First-principles data

According to GW (G₀W₀@HSE06), In2SnSe (I-42d) has a computed smallest direct band-gap energy E_g,dir of 0.12 eV, a QP weight at the VBM of 0.73 and a Z factor at the conduction band edge of 0.75. At the DFT-r2SCAN level, Lu6Ge4O17 (P2/c) shows a C44 of 34.7 GPa, a C55 of 82.2 GPa, a C66 of 50.7 GPa, a C15 of -7.7 GPa, a C25 of -5.4 GPa and a C35 of 5.8 GPa. At the DFT-r2SCAN level, Mg2AgGa5 (I4/mmm) shows an ε″ (interband, 3 eV) of 7.4 and an ε″ (interband, 5 eV) of 1.9. According to DFT-r2SCAN, CaGeSeO6 (P-31c) has an electron occupation of the 2p subshell per oxygen atom of 5.0 and an oxygen 2p band centre (filled states only, valence band top at zero) of -2.19 eV.